{"formula": "GaRhRuNb", "sg": "#99", "xc": "PBEsol", "Debye temperature ΘD from the average sound velocity [K]": 373.5}